DFT results

IGZO (P2/m, #10), defect pair of a Si dopant on a Ga site and an In vacancy, with its cations ordered, on the In site with 6 O neighbours at a mean 2.19 Å, net spin 2 μB at charge 0 and 1 μB at charge -1
functional: HISS
remark: one charge is never the lowest (negative U); the same atoms are lower as another defect
configuration coordinate displacement ΔQ for the 0/-1 transition: 3.08 amu^½ Å
largest atom displacement on changing charge state, 0/-1: 0.20 Å

zinc-blende ZnS, N dopant on a S site, net spin 1 μB at charge 0 and 0 μB at charge -1
functional: HSE06
configuration coordinate displacement ΔQ for the 0/-1 transition: 6.61 amu^½ Å
largest atom displacement on changing charge state, 0/-1: 0.72 Å

alpha-alumina (R-3c, #167), Bi dopant on an Al site, net spin 1 μB at charge +1 and 0 μB at charge 0
functional: HSE06
configuration coordinate displacement ΔQ for the +1/0 transition: 2.18 amu^½ Å
largest atom displacement on changing charge state, +1/0: 0.12 Å

monoclinic zirconia, Tc dopant on a Zr site, net spin 0 μB at charge +3 and 1 μB at charge +2
functional: r²SCAN
configuration coordinate displacement ΔQ for the +3/+2 transition: 1.63 amu^½ Å
largest atom displacement on changing charge state, +3/+2: 0.13 Å